crystal & space group & case & method & remark & result \\
\hline
loss of one F atom from adsorbed MoF$_6$ to the Mo(110) surface, leaving MoF$_5$* and F*, at a silicon precoverage of 10.7 atoms per nm² & - & surface cell area 1.12 nm² & optB88-vdW//rev-vdW-DF2 & the same calculation in rev-vdW-DF2 missed its lab check on clean surfaces' barriers; the surface itself rearranges; only an estimate, as no saddle converged; the clean surface's value is doubtful; further bonds break past the saddle & transition-state energy relative to that on the clean surface, both referenced to the gas phase 0.22 eV \\
Ca-doped polar orthorhombic Hf$_{0.5}$Zr$_{0.5}$O$_2$ (Pca2₁) with Ca on 3.12% of cation sites and charge-compensating vacancies on 1.56% of O sites & - & (111) film with ε$_{xx}$ = ε$_{yy}$ = -2% in the film plane, one Zr$_{16}$Hf$_{15}$CaO$_{63}$ SQS supercell, homogeneous reversal via space group Pbcm, O atoms traversing the cation planes & HSE06 on r2SCAN+rVV10 geometries & - & computed band-gap energy (at the transition state) 4.81 eV \\
Cl abstraction from adsorbed cyclo[CH(SiCl$_3$)CHCHCHCH] giving adsorbed cyclo[CH(SiCl$_2$)CHCHCHCH] and adsorbed Cl on Ru/Si-terminated CsCl-type RuSi(110) & - & - & rev-vdW-DF2 & this method missed its lab check; DFT didn't follow the whole path & E$_{TS}$ − E$_{IS}$, with the adsorbed reactant as initial state 1.49 eV; transition-state energy referenced to the vapor-phase reactant 0.05 eV \\
a Si dangling bond (backed by two O and one Si) near the interface of SiO2 on Si0.75Ge0.25(110) strained to Si & - & 1.4 Å into the amorphous SiO2 from interface 1, total charge 0, reaction: Si-H → bare Si + H on a nearby anion & HISS & one path at one site in one model; the same calculation in HSE06 missed its lab check & forward barrier height 3.74 eV; E$_{TS}$ − E$_{FS}$ 1.01 eV; E$_{FS}$ − E$_{IS}$ 2.72 eV \\
Σ3 (110)/(114)[1-10] asymmetric tilt grain boundary in rock-salt TaC & - & - & PBEsol + Landauer transport & the same calculation in r2SCAN missed its lab check on pure metals' clean boundaries & RA 1.58 fΩ m²; mean electron reflection probability for incidence from the (110) grain 63.2 %; mean electron reflection probability for incidence from the (114) grain 61.9 %; Landauer–Büttiker conductance per unit area 0.3947 ×10¹⁵ S/m² \\
amorphous InGaZnO4 of low density (4.75 g/cm³) & - & O atom (bonded to 2 Ga and 1 Zn; 2.39 Å from the defect) at an O vacancy (charge +2; the missing O was bonded to 1 In and 2 Ga; nearest metals Ga at 1.9 Å, Ga at 2.0 Å, In at 2.4 Å, Ga at 3.3 Å and Ga at 3.5 Å) & LAK on r2SCAN geometries & such values missed their lab check; a learned potential made the glass; the sign means little, as η is near 1 & ¹⁷O C_Q -4.61 MHz \\
BHBr$_2$(a) → BBr$_2$(a) + H(a) on the W(110) facet & - & - & harmonic transition-state theory on r2SCAN+rVV10//rev-vdW-DF2 & the same calculation in rev-vdW-DF2 missed its lab check on barriers & log10 of the forward rate constant in s⁻¹ at 200 °C 9.2; log10 of the forward rate constant in s⁻¹ at 300 °C 10.0; log10 of the forward rate constant in s⁻¹ at 400 °C 10.6; log10 of the reverse reaction rate per site in s⁻¹ at unit coverages and 300 °C 9.0; log10 of the reaction probability per gas-surface collision at 300 °C 0.0 \\
ZB indium arsenide & - & Te-for-As substitution (TeAs), q = +1 & GGA-PBEsol & the host's gap nearly or wholly closes in this functional & harmonic tellurium–indium stretch constant for the 4 closest indium atoms 3.3 eV/Å² \\
amorphous indium gallium zinc oxide with an atomic ratio of In:Ga:Zn = 2:1:2 & - & O atom (neighbours Ga at 1.84 Å (which has 3 O), In at 2.12 Å (4 O), In at 2.24 Å (6 O); 3.06 Å from the defect) at an O vacancy (charge +1; the missing O was bonded to 2 In, 1 Ga and 1 Zn; nearest metals Ga at 1.8 Å, Zn at 1.9 Å, In at 2.7 Å, In at 2.8 Å and Zn at 3.3 Å) & HSE06 on r2SCAN geometries & a learned potential made the glass; this form is never the stable one in HSE06 & atomic s spin population ρ$_s$ in the PAW sphere 0.005 electrons; p-projected spin density integrated over the atomic PAW sphere 0.052 electrons \\
C adatom on Ru(0001) already carrying 9.8 CO species/nm² & - & surface cell area 1.02 nm² & rev-vdW-DF2 & this method missed its lab check on clean surfaces & formation energy relative to CH$_4$(g) and H$_2$(g) 1.66 eV; adsorption energy difference from the bare surface (positive if weaker) 0.56 eV \\
Si on an outer site of N in free-standing monolayer MoSi2N4 & - & - & HSE & - & charge state with the lowest formation energy at midgap E$_F$ -1 e; maximum stable defect charge q$_{max}$ 0.00 e; most negative stable charge state -1 e \\
β-Si3N4 & P63/m & B on Si's site next to C on N's site, in its lowest form at each charge & r²SCAN & the supercell may bias an open shell's anisotropy; not checked against measurements & lowest principal value of the defect elastic dipole, q = +1, Fermi energy at the valence-band maximum (expansion positive) -24.6 eV; P$_2$ (principal elastic dipole components ordered P$_1$ ≤ P$_2$ ≤ P$_3$, positive = expansive), q = +1, E$_F$ = E$_{VBM}$ 2.9 eV; highest elastic dipole principal value for the defect with charge +1, Fermi level at the top of the valence band (expansion positive) 8.7 eV \\
wurtzite GaN & P63mc & interstitial H, in its lowest form at each charge & HSE & not checked against measurements & CTL (+1/-1) referenced to the valence band edge, cell volume changed hydrostatically by -1.5% 2.808 eV; CTL (+1/-1) referenced to the valence band edge, cell volume changed hydrostatically by +1.5% 2.861 eV; thermodynamic transition level ε(+1/-1) relative to the valence band maximum under -2% biaxial strain in the (001) plane 2.713 eV; thermodynamic transition level ε(+1/-1) relative to the valence band maximum under +2% biaxial strain in the (001) plane 2.798 eV; thermodynamic transition level ε(+1/-1) relative to the valence band maximum, uniaxial stress along [100] giving -1% strain 2.779 eV; thermodynamic transition level ε(+1/-1) relative to the valence band maximum, uniaxial stress along [100] giving +1% strain 2.817 eV \\
Zr at the coincidence interface of Cu(111) with O-terminated α-quartz SiO2(0001) & - & most stable site, one solute atom per 0.66 nm², matched at 4:1 surface cells, rotated by 0°, SiO2 strained by 2.8% and 2.8% & r²SCAN & an idealized interface, with no sites tried inside the SiO2 & solute-to-nearest-O distance for the Zr solute 1.92 Å; solute-to-nearest-Cu distance for the Zr solute 2.53 Å; Bader charge on the Zr solute atom 2.36 e; V$_{Voronoi}$ of the Zr solute 12.7 Å³ \\
Al(OiPr)3 adsorbed on bare Cu(111) & - & 0.67 intact molecules per nm² & r2SCAN+rVV10 & - & shortest bond length between an Al atom of the adsorbate and an Cu atom of the surface 2.39 Å; shortest bond length between an O atom of the adsorbate and an Cu atom of the surface 2.09 Å; largest change in aluminum-oxygen bond length on adsorption 0.113 Å; largest change in carbon-oxygen bond length on adsorption 0.028 Å; largest change in carbon-hydrogen bond length on adsorption 0.017 Å \\
β-gallium oxide & C2/m, no. 12 & Ag-for-Ga substitution (AgGa), 6-fold O-coordinated Ga site, mean distance 2.00 Å, total magnetic moment 2 μB for q = 0 and 1 μB for q = -1 & DD-r2SCAN & - & total mass-weighted distortion ΔQ (0/-1) 2.05 amu^½ Å; maximum displacement of any atom between the q = 0 and q = -1 geometries 0.26 Å \\